Task: estimate the r²SCAN+D3(BJ)-ATM result for MgZn3Se4 (magnesium zinc selenide) (Cc).
Answer: harmonic average of the effective mass of holes over crystal directions 0.371 m0 and relative energy taking the Cm atomic ordering with 42% unlike-species pairs as zero -1.233 meV atom⁻¹

Task: estimate the HLE17 result for RbFeO6I (P312) (remark: doubtful).
Answer: harmonic average of the effective mass of holes over crystal directions 4.424 m0

Task: estimate the v2-sregTM result for AgAlSiSe4 (I-4).
Answer: harmonic average of the effective mass of holes over crystal directions 0.935 m0

Q: What does MS0 give for LiVOsSn intermetallic (F-43m)?
A: The harmonic average of the effective mass of holes over crystal directions is 0.517 m0.

Task: estimate the TASK result for InBiSe2 (indium bismuth selenide) (R3m) (+0.5% uniaxial strain along [1-100]).
Answer: harmonic average of the effective mass of holes over crystal directions 0.215 m0

Q: What does r²SCAN+D3(BJ) give for Ti2Sn3S6Se4 (P3m1)?
A: The harmonic average of the effective mass of holes over crystal directions is 0.210 m0.

Q: What does LDA give for CBrAs (R3m) (-1.5% biaxial strain in the (0001) plane, other dimensions held)?
A: The harmonic average of the effective mass of holes over crystal directions is 0.661 m0, the E_strained − E_unstrained is 1.362 meV atom⁻¹ and the ⟨σ∥⟩ (tension positive) is -0.435 GPa.

Q: What does PBEsol give for Al4BPAs4 (Imm2)?
A: The harmonic average of the effective mass of holes over crystal directions is 0.253 m0.

Q: What does r²SCAN+D3(BJ)+SOC give for C7BrF4N (Pna21) (at 4 GPa)?
A: The harmonic average of the effective mass of holes over crystal directions is 1.853 m0.

Task: estimate the r2SCAN result for pavonite (AgBi3S5).
Answer: harmonic average of the effective mass of holes over crystal directions 0.832 m0

Q: What does PBEsol give for RbNaMnH6 (rubidium sodium manganese hydride) (F-43m) (remark: doubtful)?
A: The harmonic average of the effective mass of holes over crystal directions is 1.740 m0.

Task: estimate the r²SCAN+D3(BJ) result for C16H4F10N4 (P-1) (at 2 GPa) (remark: doubtful).
Answer: harmonic average of the effective mass of holes over crystal directions 2.202 m0